First-principles data

* the reaction Rh(acac)3* → Rh(acac)2* + acac* on Rh(111) precovered with 5.7 CO per nm², 1.57 nm² cell, acac: acetylacetonate: r²SCAN+rVV10//rev-vdW-DF2 (remark: the same calculation in rev-vdW-DF2 missed its lab check on clean surfaces' barriers; the saddle has no imaginary mode on a rigid slab; any barrier to entering the layer is left out; DFT didn't follow the whole path; the slab's lower magnetic state isn't used) energy of the transition state relative to the gas-phase reactant -1.98 eV
* WZ Al₀.₆₇Sc₀.₃₃N(0001) between (0001)-oriented ruthenium plates with no voltage across them, 8 cation planes thick, ordered alloy with zigzag chains of the rarer cation, hcp Ru strained to fit the film, abrupt single-domain model, with 2/3 N added for each outermost cation at its top interface, polarized toward the top interface: LDA on r²SCAN+rVV10 geometries (remark: not checked against measurements) out-of-plane electric field in the film (negative if it opposes the polarization) 3.7 MV/cm
* aluminum (No. 225), N adatom on the (111) surface, unreconstructed, with the B step (close-packed, with a triangular microfacet), on the vicinal (332) surface with terraces 13.1 Å wide, one N per 8.5 Å of step, with N at the step, bonded to 2 Al of the step's foot, 1 Al of the terrace and 1 Al of the step's edge: RPBE on rescaled PBEsol geometries (remark: not checked against measurements) energy relative to its best terrace site -0.04 eV
* gaseous Al(CH3)BrCl: ωB97X-D3(BJ) dipole moment 2.08 D